Within DFT (r2SCAN), WAs2 (P6_222) is found to have a D_calc of 11.40 g/cm^3, an avg. NN distance rNN of 2.704 Å, a cell length a of 4.712 Å, a cell length c of 7.582 Å and an avg. NN distance at the As site (10 neighbors) of 2.781 Å.
K2AgF4 (Cmmm) was studied in DFT-PBE, where its D_calc equals 3.149 g/cm^3, its avg. NN distance rNN equals 2.310 Å, its cell length a equals 6.331 Å, its b-axis lattice constant equals 11.42 Å, its cell length c equals 3.822 Å and its avg. NN distance at the K site (4 neighbors) equals 2.562 Å.
Within PBE+D3(BJ), ZrPtS4 (P3m1) is found to have a D_calc of 5.635 g/cm^3, an avg. NN distance rNN of 2.472 Å, a cell length a of 3.588 Å, a cell length c of 10.96 Å and an avg. NN distance at the Zr site (6 neighbors) of 2.548 Å.
CuAl2 (P-3m1) was studied in DFT-PBEsol, where its D_calc equals 4.515 g/cm^3, its avg. NN distance rNN equals 2.548 Å, its cell length a equals 2.845 Å, its cell length c equals 6.168 Å and its avg. NN distance at the Cu site (6 neighbors) equals 2.548 Å. In experiments on CuAl2 (θ, I4/mcm), the density is 4.36 g/cm³.
Within DFT-PBE, In (R-3m) is found to have a D_calc of 6.899 g/cm^3, an avg. NN distance rNN of 3.307 Å, a cell length a of 3.487 Å, a cell length c of 7.872 Å and an avg. NN distance at the In site (3 neighbors) of 3.307 Å. Experimentally, In (A6, I4/mmm) has a density of 7.31 g/cm³ (298 K).
Within DFT-PBEsol, cubic PbZrO3 (Pm-3m) is found to have a D_calc of 8.089 g/cm^3, an avg. NN distance rNN of 2.243 Å, a cell length a of 4.143 Å and a minimum nearest-neighbour distance for Pb of 2.930 Å. Experimentally, it has a density of 7.9826 g/cm³ (cubic perovskite, 520 K, X-ray density from lattice constant) and a = 4.15 Å (cubic, 573 K).
Within DFT-PBE, In3GaAs4 (Cm) is found to have a D_calc of 5.272 g/cm^3, an avg. NN distance rNN of 2.586 Å, a cell length a of 14.26 Å, a b-axis lattice constant of 4.296 Å, a cell length c of 7.455 Å and a conventional unit cell angle β of 99.93 degrees.
PbSi5 (P2/m) was studied in DFT-PBE, where its D_calc equals 4.160 g/cm^3, its avg. NN distance rNN equals 2.419 Å, its cell length a equals 5.712 Å, its b-axis lattice constant equals 4.007 Å, its cell length c equals 12.13 Å and its conventional unit cell angle β equals 90.34 degrees.
Within DFT-PBEsol, Cd3Ag2 (P4/mmm) is found to have a D_calc of 9.899 g/cm^3, an avg. NN distance rNN of 2.883 Å, a cell length a of 3.441 Å, a cell length c of 15.67 Å and a mean first-shell distance at the Cd site of 3.086 Å.
ScAl4BN6 (P3m1) was studied in DFT-PBEsol, where its D_calc equals 3.314 g/cm^3, its avg. NN distance rNN equals 1.824 Å, its cell length a equals 3.093 Å, its cell length c equals 14.99 Å and its avg. NN distance at the Sc site (4 neighbors) equals 2.009 Å.
Within DFT-PBEsol, Pb2SeTe (P-4m2) is found to have a D_calc of 6.046 g/cm^3, an avg. NN distance rNN of 2.983 Å, a cell length a of 4.959 Å, a cell length c of 6.936 Å and an avg. NN distance at the Pb site (4 neighbors) of 3.028 Å.
YScAs2 (P4/mmm) was studied in DFT-PBEsol, where its D_calc equals 5.366 g/cm^3, its avg. NN distance rNN equals 2.797 Å, its cell length a equals 3.962 Å, its cell length c equals 5.594 Å and its avg. NN distance at the As site (6 neighbors) equals 2.800 Å.
Within DFT-PBEsol, W2TaN3 (Immm) is found to have a D_calc of 16.04 g/cm^3, an avg. NN distance rNN of 2.140 Å, a cell length a of 2.792 Å, a b-axis lattice constant of 4.278 Å, a cell length c of 10.24 Å and an avg. NN distance at the Ta site (6 neighbors) of 2.212 Å.
Within DFT-PBE, PbGeSe2 (P4/mmm) is found to have a D_calc of 6.826 g/cm^3, an avg. NN distance rNN of 2.985 Å, a cell length a of 4.223 Å, a cell length c of 5.970 Å and an avg. NN distance at the Ge site (6 neighbors) of 2.986 Å.
Ga2ScInN4 (R3m) was studied in DFT-PBEsol, where its D_calc equals 6.913 g/cm^3, its avg. NN distance rNN equals 2.182 Å, its cell length a equals 3.124 Å, its cell length c equals 30.29 Å and its avg. NN distance at the Ga site (6 neighbors) equals 2.160 Å.
Within PBE+D3(BJ), AlB2P3 (P3m1) is found to have a D_calc of 2.567 g/cm^3, an avg. NN distance rNN of 2.012 Å, a cell length a of 3.206 Å, a cell length c of 20.57 Å and an avg. NN distance at the P site (3 neighbors) of 2.025 Å.